Computed values

Within PBEsol, rhombohedral MoWTaC₃ [R3] is found to have an average DOS within approximately ±0.2 eV of the Fermi level of 0.456 states/eV per atom, a G_Hill of 223.0 GPa, an E_Hill of 554.7 GPa, a c11 of 608.3 GPa, a c12 of 238.7 GPa and a c13 of 175.2 GPa. Within TM, rhombohedral B₄N₂PAs [R3m] (uniaxial strain ε = -1% along [0001]) is found to have an average DOS within approximately ±0.2 eV of the Fermi level of 0.027 states/eV per atom. Within AM05, cubic CoN [F4̄3m] (at 3 GPa) is found to have an average DOS within approximately ±0.2 eV of the Fermi level of 0.695 states/eV per atom and a mean carrier speed at the Fermi energy of 5.126 10⁵ m/s. hexagonal Au₂Nb [P6/mmm] (at 8 GPa) was studied in r²SCAN, where its average DOS within approximately ±0.2 eV of the Fermi level equals 0.277 states/eV per atom and its mean carrier speed at the Fermi energy equals 6.870 10⁵ m/s. rhombohedral GaV₂C [R3m] was studied in WC, where its average DOS within approximately ±0.2 eV of the Fermi level equals 0.534 states/eV per atom and its mean carrier speed at the Fermi energy equals 3.198 10⁵ m/s. Within PBEsol, tetragonal Ga₃Co₄Ge [P4/mmm] is found to have an average DOS within approximately ±0.2 eV of the Fermi level of 0.544 states/eV per atom, a spin polarisation of the electronic states near the Fermi level of 33.10 % and a highest spin moment of any atom of 0.579 μB. Within LDA, VS2 [R3m] (-3.6% uniaxial strain along [1-100]) is found to have an average DOS within approximately ±0.2 eV of the Fermi level of 0.964 states/eV per atom, a mean carrier speed at the Fermi energy of 2.039 10⁵ m/s and a highest spin moment of any atom of 0.000 μB. tetragonal IrSc₂Mg [P4/mmm] (lattice parameters set to MgSc₂Ni values) was studied in r²SCAN, where its average DOS within approximately ±0.2 eV of the Fermi level equals 0.630 states/eV per atom, its intraband plasma frequency ω_p (isotropic average) equals 3.589 eV, its Drude ħω_p (ab-plane component) equals 3.989 eV, its ħω_p,c equals 2.612 eV, its directionally averaged resistivity–mean free path product equals 15.24 10⁻¹⁶ Ω m² and its in-plane ρλ product equals 12.93 10⁻¹⁶ Ω m².